First-principles data

Formula & Space group & Case & Theory & Remark & Result \\
\hline
amorphous In2O3 & - & O atom (bonded to 4 In; 3.43 Å from the defect) at an O vacancy (charge +2; the missing O was bonded to 4 In; nearest metals In at 2.0 Å, In at 2.4 Å, In at 2.5 Å, In at 2.7 Å and In at 3.2 Å) & r2SCAN & not checked against measurements; a learned potential made the glass; includes a lasting rearrangement of the glass; without the cell's charged background, about 0.2 eV higher per unit of positive charge; with the core hole its sign may differ & initial-state O 1s binding-energy shift (relative to its element's mean in the defect-free film) 0.50 eV; initial-state O 1s binding-energy shift (relative to the same atom without the defect) 0.04 eV \\
gaseous CH2C≡CH & - & name: propargyl radical & B2GP-PLYP-D3(BJ)//ωB97X-D3(BJ) & - & adiabatic ionization energy 8.59 eV; adiabatic electron affinity 0.87 eV \\
reaction of adsorbed HI with adsorbed F to form adsorbed HF and adsorbed I on tungsten (110) & - & - & harmonic transition-state theory on r2SCAN+rVV10//rev-vdW-DF2 & the same calculation in rev-vdW-DF2 missed its lab check on barriers & log10 of the forward rate constant in s⁻¹ (200 °C, per site at unit coverages) 11.8; log10 of the forward rate constant in s⁻¹ (300 °C, per site at unit coverages) 12.0; log10 of the forward rate constant in s⁻¹ (400 °C, per site at unit coverages) 12.1; log10 of the backward rate constant in s⁻¹ (300 °C, per site at unit coverages) 4.4 \\
bare monoclinic HfO2(001) & - & ordered monolayer of the carboxylic acid C13H26O2 (R-COOH → RCOO* + H*, R = dodecyl, H* on a surface anion), 2.53 molecules per nm², 2 per cell & rev-vdW-DF2 & includes a rearrangement of the surface & number of gauche bonds in the tails 0 per cell; mean number of bonds to the surface 2 per molecule; mean bond length from the molecule's O to the surface's Hf 2.17 Å \\
isolated Ru adatom on 1 ML pseudomorphic Ir/Ru(0001) & - & - & r2SCAN+rVV10 & not checked against measurements; functionals disagree on its spin; the added element's arrangement is assumed & hopping diffusion barrier in the easiest direction 0.252 eV \\
SiC & F-43m & antiphase boundary on (110), after sliding sideways from the ideal structure, under 2% compressive biaxial strain in the plane & r2SCAN & - & expansion normal to the fault 0.10 Å \\
amorphous gallium zinc oxide with an atomic Ga:Zn ratio of 1:1 & - & O atom (bonded to 4 Zn; 3.01 Å from the defect) at an O vacancy (charge 0; the missing O was bonded to 2 Ga and 1 Zn; nearest metals Zn at 1.6 Å, Ga at 1.6 Å, Ga at 2.7 Å, Zn at 3.7 Å and Ga at 3.7 Å) & HSE06 on r2SCAN geometries & such values missed their lab check; a learned potential made the glass & quadrupole coupling C_Q of ¹⁷O 1.59 MHz \\
asymmetric 51.7° grain boundary (6 -8 5)/(2 0 -1) (Σ25) in fluorite NiSi2 & - & - & r2SCAN & - & radius of the largest interstitial hole, to the nearest nucleus 2.40 Å \\
(110)-oriented copper with a clean surface & - & etch step HBr(g) → Br (on 2 Cu) + H (on 3 Cu) (HBr breaking its H-Br bond), A = 1.08 nm² per surface cell & r2SCAN+rVV10 & not checked against measurements & reaction energy (from the separated reactants to the product) -2.16 eV \\
Mo2N & I41/amd & Co migration by the interstitial mechanism & HSE06 on r2SCAN geometries & not checked against measurements; the host's order may not be its lowest; the perfect host can distort, which makes this less sure; a lower, rearranged form of the interstitial may be missing; a hybrid on so coarse a k-mesh is unreliable in a metal & migration barrier (in all three dimensions) 1.49 eV \\
an O vacancy in amorphous Ga-Zn oxide (Ga:Zn = 5:1) & - & 174-atom sample no. 3 & DD-PBE0 & a learned potential made the glass; not checked against measurements; corrected for the glass's own relaxation & transition level below conduction band (+2/0, between each charge's most stable site) 0.78 eV \\
diamond (C) & - & substitutional Sc & HSE06 & less sure for a partly filled d or f shell; the host's gap may be too narrow; not checked against measurements & transition level above valence band (+1/0) 0.71 eV; transition level below conduction band (+1/0) 4.59 eV; transition level above valence band (0/-1) 2.01 eV; transition level below conduction band (0/-1) 3.29 eV \\